## Si-doped InP (F-43m, 6.1×10²⁰ cm⁻³, 3.12% of In sites substituted), periodic impurity array (q = 0), undoped r2SCAN+rVV10 latt. params., w/o SOC
LAK on r2SCAN geometries results
remark: not checked against measurements; the sampled k-points may miss some valleys
Fermi level above the conduction band edge (undoped host with as many electrons in jellium): 0.817 eV

## bare TiN(100) slab, reaction Ru(dmbd)(CO)3 → Ru(CO)3* + dmbd* (Ru(dmbd)(CO)3 = tricarbonyl(2,3-dimethylbutadiene)ruthenium) at a full inhibitor layer of aniline (bound by aniline → C6H6N* + ½ H2; 4.5 per nm²), A = 1.78 nm² per cell
rev-vdW-DF2//r2SCAN+rVV10 results
remark: not checked against measurements; from a constrained structure, not a true saddle; the inhibitors move aside, over an unknown barrier
transition-state energy (relative to the separated reactants): 5.85 eV
shift of the transition-state energy by the inhibitor (inhibited less uninhibited surface, each at its best site): 6.35 eV

## H2S on hydroxylated h-La2O3(0001) (10.0 OH/nm²), non-dissociative adsorption, θ = 0.83 nm⁻²
r2SCAN+rVV10 results
remark: one of several forms of this termination; the surface is metastable, as it has a lower form; at best metastable, as a reacted form is lower in r2SCAN+rVV10
deformation energy of the surface: 0.13 eV
deformation energy of the adsorbate: 0.02 eV
interaction energy of the deformed adsorbate and surface: -0.69 eV
nonlocal dispersion term of the adsorption energy: -0.19 eV
zero-point energy change on adsorption: 0.07 eV
highest harmonic wavenumber of the adsorbate: 2427 cm-1

## Al2O3, struck O lattice atom, corundum phase, site bonded to 4 aluminum atoms, 190-atom box at 0 K, one simulation with 32.6 eV transferred to the atom, knock-on in the [1 -0.64 -0.36 -0.5] direction, 54° from head-on with a bonded neighbor, initial line of flight missing the oxygen atom 2.6 Å ahead by 0.7 Å
r2SCAN molecular dynamics results
distance of the struck atom from its site (at 2.84 fs): 0.56 Å
distance of the struck atom from its site (at 3.98 fs): 0.77 Å
distance of the struck atom from its site (at 5.75 fs): 1.09 Å
distance of the struck atom from its site (at 8.28 fs): 1.49 Å
distance of the struck atom from its site (at 12.66 fs): 2.09 Å
distance of the struck atom from its site (at 18.85 fs): 2.79 Å

## CH3CO on Ru(10-15)
rev-vdW-DF2 results
shortest bond from adsorbate C to surface Ru: 2.07 Å
shortest bond from adsorbate O to surface Ru: 2.06 Å
C-H bond length within the adsorbate: 1.10 Å
C-C bond length within the adsorbate: 1.50 Å
C-O bond length within the adsorbate: 1.34 Å

## Rh (Fm-3m), P trapped at a vacancy
RPBE on rescaled r2SCAN geometries results
remark: not checked against measurements; it has a very soft mode at the vacancy, so its vibrations are rough
log10 of the vacancies per host atom needed to trap half of the P (100 °C): -35.9
log10 of the vacancies per host atom needed to trap half of the P (400 °C): -21.2
log10 of the vacancies per host atom needed to trap half of the P (800 °C): -14.3

## tetragonal (P42/nmc) HfO2 with Te on 12.5% of the cation sites, stress-free, one quasi-random Hf28Te4O64 cell
r2SCAN+rVV10 results
remark: the tetragonal cell is distorted, and is tetragonal only on average
effective coordination number of Te: 4.0
mean bond length of Te: 2.020 Å
effective coordination number of Hf: 6.4
mean bond length of Hf: 2.123 Å
effective coordination number of O: 3.1
mean bond length of O: 2.115 Å

## amorphous In-Ga-Zn oxide (In:Ga:Zn = 10:1:1), O atom (bonded to 2 In and 1 Ga; 3.33 Å from the defect) at an O vacancy holding one H (charge -1; as H on metal; the missing O was bonded to 3 In; nearest metals In at 2.1 Å, In at 2.1 Å, In at 3.1 Å, In at 3.6 Å and Ga at 3.7 Å)
LAK on r2SCAN geometries results
remark: such values missed their lab check; a learned potential made the glass; it may ionize in a larger cell; metals trap two of the electrons, and in HSE06 such forms are almost never as stable as charge +1; includes a lasting rearrangement of the glass
quadrupole coupling C_Q of ¹⁷O: 4.91 MHz

## Ge-H oxidation of the Ge model cluster GeH(GeH3)2-H by HO2⁻(aq), +6 explicit H2O, 1 M etchant, 1-step oxidation
ωB97M-V/C-PCM//B3LYP-D4 results
remark: this method missed its lab check; the change with temperature is unreliable; probably too high, as this functional overestimates saddles with a long O-O bond; ωB97M-V's barriers for Ge and SiGe are far above those from measured etch rates
log10 of the Eyring rate per bond in s⁻¹ (80 °C, 1 mol/L of etchant): -10.5

## elementary step Al(C2H5)Br* + * → AlBr* + C2H5* on Al-terminated Al3Ta(110)
harmonic transition-state theory on rev-vdW-DF2 results
remark: this method missed its lab check on barriers; the saddle has no imaginary mode on a rigid slab
log10 of the forward rate constant in s⁻¹ (200 °C): 3.4
log10 of the forward rate constant in s⁻¹ (300 °C): 4.9
log10 of the forward rate constant in s⁻¹ (400 °C): 6.0

## hexagonal ReB2 (P6_3/mmc)
r2SCAN+SOC results
remark: not checked against measurements
ballistic conductance per area (across the (0001) plane): 0.892 ×10¹⁵ S/m²
ballistic conductance per area (across the (10-10) plane): 0.465 ×10¹⁵ S/m²
ballistic conductance per area (across the (11-20) plane): 0.457 ×10¹⁵ S/m²
ballistic conductance per area (across the (10-11) plane): 0.573 ×10¹⁵ S/m²
ballistic conductance per area (mean over all planes): 0.676 ×10¹⁵ S/m²

## layered Ruddlesden-Popper perovskite Sr3Zr2O7, (001) film at -2% biaxial strain, space group Cmc21, the ideal Ruddlesden-Popper cell's axes a ≤ b
PBEsol on r2SCAN+rVV10 geometries results
remark: this method missed its lab check
optical permittivity along a: 4.41
optical permittivity along b: 4.41
optical permittivity along c: 4.37